First-principles data

A pair made of Zr-site Al and Hf-site Y in ordered Hf₀.₅Zr₀.₅O₂ (space group Pc, No. 7) (polar orthorhombic phase, Hf and Zr in alternate (001) planes, charge -1, spin 1/2, about C1 symmetry, nucleus: Zr with 7 O at 2.02 to 2.40 Å, 2.4 Å from the atom with the most spin) was studied in PBEsol on HSE06 geometries (remark: this charge is never the stable one), where its quadrupole interaction constant eQV_zz/h for zirconium-91 equals -31.8 MHz and its spin density integrated over the atom's Voronoi cell equals -0.009 electrons.

The band of the antisymmetric Ge-H stretch of GeH3 bonded to Ir (one mode per cell) at the reacting site after the step GeH4 → GeH3* + H* on bare Ir(111) (1.0 nm² cell) was studied in r²SCAN+rVV10 (remark: the product may have lower forms), where its mean bond distance of the stretching bonds equals 1.535 Å and its Cartesian IFC between the bonded atoms in the bond direction equals 15.0 eV/Å².